Calculated properties

Formula  Space group  Functional  Result
Fe2RuGa  F-43m  DFT (r2SCAN)  imaginary part of the dielectric constant due to interband transitions at 0.5 eV 36; imaginary part of the dielectric constant due to interband transitions at 0.75 eV 25; imaginary part of the dielectric constant due to interband transitions at 1 eV 22; imaginary part of the dielectric constant due to interband transitions at 1.25 eV 22; imaginary part of the dielectric constant due to interband transitions at 1.5 eV 16; imaginary part of the dielectric constant due to interband transitions at 2 eV 34
RbCuMgTe<sub>2</sub>  Cmme  r²SCAN+rVV10  calculated minimum direct band gap 2.33 eV; calculated band gap with SOC 2.23 eV